Calculated properties

We ran r2SCAN meta-GGA on BaHfSeS2 (Pnma) and found that its electron effective mass is 0.36 m_e.
We ran r2SCAN meta-GGA on LiLa4AgO8 (Cmmm) and found that its electron effective mass is 1.22 m_e.
We ran r2SCAN meta-GGA on CuIn2Ge2P5 (C2) and found that its electron effective mass is 0.20 m_e.
When InSnSeCl (Pmn21) is calculated with r2SCAN meta-GGA, the electron effective mass is 0.23 m_e.
When Ba3Zr2S7 (I4/mmm) is calculated with r2SCAN+rVV10, the electron effective mass is 0.30 m_e.
We ran r2SCAN meta-GGA on Tl3AsO4 (P63) and found that its electron effective mass is 0.41 m_e.
We ran r2SCAN meta-GGA on Hf2N2Se (P63/mmc) and found that its electron effective mass is 0.44 m_e.
We ran r2SCAN+rVV10 on rock-salt SrTe (Fm-3m) and found that its electron effective mass is 0.36 m_e.
We ran r2SCAN+rVV10 on RaCd2As2 (I4/mmm) and found that its electron effective mass is 0.28 m_e.
We ran r2SCAN+rVV10 on Fe2Ga2S5 (P-3m1) and found that its electron effective mass is 1.99 m_e.
We ran r2SCAN+rVV10 on AgZn2GaTe4 (Pmn21) and found that its electron effective mass is 0.12 m_e.
We ran r2SCAN+rVV10 on SnP2S6 (R3) and found that its electron effective mass is 0.53 m_e.
We ran r2SCAN meta-GGA on Cs2SrTa2O7 (R-3m) and found that its electron effective mass is 0.59 m_e.
When Rb2TeSe2 (Cmc21) is calculated with r2SCAN+rVV10, the electron effective mass is 0.53 m_e.
When TlOH (Cmc21) is calculated with r2SCAN meta-GGA, the electron effective mass is 0.43 m_e.
When NaCdSb (Pnma) is calculated with r2SCAN+rVV10, the electron effective mass is 0.15 m_e.